Computed values

Formula & Space group & System & Functional & Remark & Result \\
\hline
niobium disilicide & P6222 & native niobium interstitial (Nb_i), Nb-Si dumbbell on the Si site, approximately along ⟨2-12⟩ & PBEsol + dilute-defect thermodynamics with r2SCAN vibrations & not checked against measurements & log10 of the equilibrium defect concentration per lattice site at 400 °C in the stoichiometric crystal -41.1; log10 of the equilibrium defect concentration per lattice site at 400 °C with 0.2 at.% excess Nb -27.4; log10 of the equilibrium defect concentration per lattice site at 400 °C with 0.2 at.% excess Si -54.3 \\
Y adatom on free-standing single-layer 1H-MoS2 containing three empty S columns about one ring & - & - & r2SCAN+rVV10 & this method missed its lab check & binding energy at the most stable site, relative to the free atom (positive = bound) 6.67 eV; E_TS − E_free atom for penetration through the sheet -3.44 eV; most favourable site energy per Y atom relative to bulk Y -2.34 eV; energy at the through-sheet saddle point with respect to bulk yttrium 0.90 eV; energy relative to an adatom on the pristine sheet at its deepest site -4.03 eV; energy at the top of the pass-through path measured from the adatom state on the pristine monolayer -0.80 eV \\
HfO2 (amorphous, 6.7 surface OH per nm²) & - & C atom (bonded to 3 H and C; one of 4 alike) of intact adsorbed Si(OEt)4, coverage 0.84 × 10¹⁴ cm⁻² & r2SCAN on r2SCAN+rVV10 geometries & one small patch, and a learned potential made the glass; a bond of the surface opens & atoms-in-molecules (AIM) charge on C in the ground state -0.06 e; Bader charge on C in the core-hole state, including the charge of the hole -1.14 e; increase in the adsorbate's Bader electron population with the core hole (an overestimate of the charge transfer) 0.09; range of initial-state C 1s core-level shifts among like atoms (max − min) 0.39 eV \\
a free-standing (101) film of 8 cation layers cut from polar orthorhombic (Pca21) Hf0.5Zr0.5O2 & - & polar axis c, Hf and Zr in alternate planes, at -1.5% biaxial strain, with 1 × (OH⁻ added on the positive face and H⁺ added on the negative face) per 36 Å² cell & one-shot HSE06 on r2SCAN+rVV10 orbitals and geometries & not checked against measurements; sensitive to the arrangement of H; the k-mesh can miss a band edge & ionization energy at the positive polar face 6.96 eV; ionization potential of the negatively polarized surface 6.92 eV; electron affinity of the positive polar surface 1.48 eV; χ (P⁻ surface) 1.44 eV; calculated E_g (counting any surface states) 5.48 eV \\
clean amorphous InGaZnO4 surface & - & surface In atom (bonded to 3 O, and to Ru of the adsorbate; 0.7 Å below the adsorbate-free surface's top heavy atom) beside intact adsorbed RuCp2, coverage 0.86 × 10¹⁴ cm⁻² & HSE06 ΔSCF on r2SCAN+rVV10 geometries & its lab check passed, but had no case like this; one small patch, and a learned potential made the glass; its calibration, in a metal, may not carry over; a bond of the surface opens & In 3d5/2 binding energy (referenced to the vacuum level of the adsorbate-free surface, calibrated to one measured line) 450.09 eV \\
AlMe2Cl adsorbed on a free monolayer of MoS2 & - & coverage 0.72 per nm², intact & ωB97M-V//r2SCAN+rVV10 & not checked against measurements; counts from the monomer, though the vapour can be largely dimers & binding energy to the surface (negative if bound) -0.64 eV \\
CH3CH(CH3)O adlayer/C49-TiSi2(021) (Si-terminated, a < c < b) & - & slab cell with a surface area of 1.36 nm² & r2SCAN+rVV10//rev-vdW-DF2 & not checked against measurements; a forced packing, past saturation; may be far too high, as forms that rebuild the surface were set aside & mean formation energy per adsorbate at 7.4 per nm², referenced to CH4(g), H2O(g) and H2(g) 2.05 eV \\
CH2NH2* → CH2* + NH2* on Cu(111) & - & - & RPBE//rev-vdW-DF2 & - & reaction barrier measured from the adsorbed reactant 1.49 eV \\